* FeIr3 in P4/mmm, no. 123, +0.75% equibiaxial strain in (001): PBEsol+SOC magnetic moment per atom 0.00 μB/atom
* CoNi2Ga in P4/mmm: r²SCAN magnetic moment per atom 0.54 μB/atom
* Zr2Ti2CoIrSi4 in C222: HSE12s magnetic moment per atom 0.23 μB/atom
* CoNiAgIr in Pmm2, +1% uniaxial strain along [010]: MS-PBEl magnetic moment per atom 0.84 μB/atom
* MoSbF6 in R-3, no. 148: PBEsol+SOC magnetic moment per atom 0.37 μB/atom
* VHf2S2Se4 in C2, no. 5: r²SCAN+SOC magnetic moment per atom 0.12 μB/atom
* Co2FeZn in P4/mmm, no. 123: LDA magnetic moment per atom 1.26 μB/atom
* CrHfAs2 in P-3m1, no. 164, -2% equibiaxial strain in (0001): r²SCAN magnetic moment per atom 0.00 μB/atom
* MoFe2Rh in I4/mmm, no. 139: BEEF-vdW (remark: doubtful) magnetic moment per atom 0.88 μB/atom
* Ta5Fe in P4/mmm, no. 123, +2.4% equibiaxial strain in (100): PBEsol magnetic moment per atom 0.07 μB/atom
* Sr2Mn2OTe2F2 in I4/mmm, no. 139, -1.5% [110] uniaxial strain, lateral dimensions fixed: r²SCAN magnetic moment per atom 0.00 μB/atom
* WV2S5Te in Cm, no. 8, keeping the WMo2S5Te lattice: HSE06+D3(BJ) magnetic moment per atom 0.22 μB/atom